Calculated properties

| formula | space group | system | theory | result |
|---|---|---|---|---|
| O1-NiO2 | P-3m1 | sheet, 3 layers | vdW-DF | electron affinity 7.4 eV |
| luzonite-type In$_{0.75}$Ga$_{0.25}$As | P$\bar{4}$3m, cubic | neutral indium monovacancy (V$_{\mathrm{In}}$), 32-atom simulation cell | DFT-LDA | theoretical gap between filled and empty levels 0.000 eV |